Nb2WMoSe8 (Pmm2), under biaxial strain of +1% in the (010) plane
functional: rev-vdW-DF2
density of states N(E) averaged over approximately EF ± 0.4 eV: 0.563 states/eV per atom
strain-induced change in total energy: 2.647 meV per atom
average in-plane stress (tensile positive): 1.867 GPa

Ru2CoNiSi8 (P2/m)
functional: PBEsol
density of states N(E) averaged over approximately EF ± 0.4 eV: 0.377 states/eV per atom

TiTaO4 (I41md)
functional: PBE
density of states N(E) averaged over approximately EF ± 0.4 eV: 0.453 states/eV per atom
degree of spin polarisation around EF: 63.67 %
largest atomic spin magnetic moment: 0.674 μ_B
energy per atom referenced to the Cmc21 structure: -151.9 meV per atom

Ti8CN3 (C222), under biaxial strain of +3.6% in the (001) plane
functional: r²SCAN
density of states N(E) averaged over approximately EF ± 0.4 eV: 0.495 states/eV per atom
strain-induced change in total energy: 30.19 meV per atom
average in-plane stress (tensile positive): 10.22 GPa

Ti2NbVSe8 (Pmmm)
functional: LDA
density of states N(E) averaged over approximately EF ± 0.4 eV: 0.570 states/eV per atom
degree of spin polarisation around EF: 21.18 %
largest atomic spin magnetic moment: 0.729 μ_B

HfZrCr4N6 (P3m1), on the lattice of HfZrTi4N6
functional: PBE
remark: doubtful
density of states N(E) averaged over approximately EF ± 0.4 eV: 0.878 states/eV per atom

Nb3AsP2 (Cm), Cm configuration, 25% heteroatomic pairs
functional: TPSS
density of states N(E) averaged over approximately EF ± 0.4 eV: 0.270 states/eV per atom

NbRu2IrO8 (Cmm2)
functional: LDA
density of states N(E) averaged over approximately EF ± 0.4 eV: 0.477 states/eV per atom

In2V2O3S3 (C2), nonmagnetic calculation
functional: PBE+U
density of states N(E) averaged over approximately EF ± 0.4 eV: 0.352 states/eV per atom

TiTa2NbCo8 (R3m), +1.6% uniaxial strain along [0001]
functional: PBEsol
density of states N(E) averaged over approximately EF ± 0.4 eV: 1.427 states/eV per atom
degree of spin polarisation around EF: -8.04 %
largest atomic spin magnetic moment: 0.277 μ_B
strain-induced change in total energy: 3.480 meV per atom
uniaxial normal stress (compression negative): 5.826 GPa

Sn3C2Ge (P3m1)
functional: LDA
density of states N(E) averaged over approximately EF ± 0.4 eV: 0.169 states/eV per atom

TaNb2N3 (Amm2), +2% uniaxial strain along [100], other dimensions held
functional: PBE
density of states N(E) averaged over approximately EF ± 0.4 eV: 0.193 states/eV per atom
strain-induced change in total energy: 7.724 meV per atom
uniaxial normal stress (compression negative): 11.73 GPa

TaNbN2 (P-6m2), P-6m2 configuration, 62% heteroatomic pairs
functional: r²SCAN
density of states N(E) averaged over approximately EF ± 0.4 eV: 0.067 states/eV per atom

FeCo6Pt7 (P4/mmm), at 2.5 GPa
functional: PBE
density of states N(E) averaged over approximately EF ± 0.4 eV: 1.121 states/eV per atom
degree of spin polarisation around EF: -58.67 %
largest atomic spin magnetic moment: 2.963 μ_B

Pb3VN3 (Cmcm)
functional: PBE
density of states N(E) averaged over approximately EF ± 0.4 eV: 0.330 states/eV per atom

V4AlN3 (P63/mmc), in the Cr4AlN3 lattice
functional: PBEsol
density of states N(E) averaged over approximately EF ± 0.4 eV: 0.756 states/eV per atom

HfTi7Si8 (Pm), -2.4% uniaxial deformation along [100], cell otherwise fixed
functional: r²SCAN
density of states N(E) averaged over approximately EF ± 0.4 eV: 0.344 states/eV per atom
strain-induced change in total energy: 8.891 meV per atom
uniaxial normal stress (compression negative): -8.156 GPa

PdTeSe (P21/c)
functional: PBE
density of states N(E) averaged over approximately EF ± 0.4 eV: 0.561 states/eV per atom

PdSbI (Pca21), under biaxial strain of -4.5% in the (001) plane
functional: rev-vdW-DF2
density of states N(E) averaged over approximately EF ± 0.4 eV: 0.516 states/eV per atom
strain-induced change in total energy: 24.74 meV per atom
average in-plane stress (tensile positive): -3.315 GPa

CaMg4Y (P-6m2), +1.6% (0001) biaxial strain, out-of-plane dimension fixed
functional: WC
density of states N(E) averaged over approximately EF ± 0.4 eV: 0.840 states/eV per atom
strain-induced change in total energy: 3.833 meV per atom
average in-plane stress (tensile positive): 1.421 GPa

LaMn4Zn8 (I4/mmm)
functional: PBE
density of states N(E) averaged over approximately EF ± 0.4 eV: 0.853 states/eV per atom
degree of spin polarisation around EF: -30.37 %
largest atomic spin magnetic moment: 2.669 μ_B

Ni4Au5Sn3 (P3m1)
functional: PBEsol
remark: doubtful: the average over energy may be far from the value at the Fermi level itself, and can even change the other way
density of states N(E) averaged over approximately EF ± 0.4 eV: 0.531 states/eV per atom

Mo2RuIrO8 (Cmmm)
functional: LAK
density of states N(E) averaged over approximately EF ± 0.4 eV: 0.382 states/eV per atom

Ti6CN5 (P2/m), shear strain of +1.12% between the [010] and [100] directions
functional: PBEsol
density of states N(E) averaged over approximately EF ± 0.4 eV: 0.376 states/eV per atom
strain-induced change in total energy: 0.770 meV per atom
shear stress σs: 2.321 GPa

lautite (CuAsS) (Pnma), +2% biaxial strain in the (001) plane
functional: r²SCAN
density of states N(E) averaged over approximately EF ± 0.4 eV: 0.089 states/eV per atom
strain-induced change in total energy: 4.444 meV per atom
average in-plane stress (tensile positive): 1.873 GPa

hP12-WB2 (P63/mmc), at 8 GPa
functional: optB88-vdW
density of states N(E) averaged over approximately EF ± 0.4 eV: 0.264 states/eV per atom

Cd6S5Se (P-3m1)
functional: PBE
remark: doubtful
density of states N(E) averaged over approximately EF ± 0.4 eV: 0.084 states/eV per atom

Ti5S8 (C2/m)
functional: PBEsol
density of states N(E) averaged over approximately EF ± 0.4 eV: 0.525 states/eV per atom

simple cubic silicon, at 10 GPa
functional: PBEsol
density of states N(E) averaged over approximately EF ± 0.4 eV: 0.400 states/eV per atom

RuIr3O8 (R-3)
functional: PBEsol
remark: doubtful: the average over energy may be far from the value at the Fermi level itself, and can even change the other way
density of states N(E) averaged over approximately EF ± 0.4 eV: 0.580 states/eV per atom

Zr4Al3C6 (P63/mmc), +1% uniaxial strain along [11-20]
functional: r²SCAN
density of states N(E) averaged over approximately EF ± 0.4 eV: 0.085 states/eV per atom
strain-induced change in total energy: 1.467 meV per atom
uniaxial normal stress (compression negative): 3.872 GPa

Ag11CuSn4 (Fmm2), under biaxial strain of -3% in the (010) plane
functional: r²SCAN
density of states N(E) averaged over approximately EF ± 0.4 eV: 0.247 states/eV per atom
average in-plane stress (tensile positive): -3.547 GPa